Calculations on ZnAlAsS (R3m) (-3.6% biaxial strain in the (0001) plane) with LDA yield a calculated E_g^dir of 1.054 eV. With PET-MAD-S 1.6 (machine-learned potential), we obtain for Ti3Mo (Immm) an average volume per atom of 16.8 A^3/atom.